Calculated properties

Crystal & Case & Method & Remark & dε(+1/0)/dP, referenced to the VBM [meV/GPa] & Linear pressure coefficient of E$_{CBM}$ − ε(+1/0) [meV/GPa] \\
\hline
rhombohedral perovskite LaAlO$_3$ & La-site Sr ($\mathrm{Sr_{La}}$), in its lowest form at each charge & DD-r2SCAN & rough, as the host's stress is far from linear; not checked against measurements & -6 & -2 \\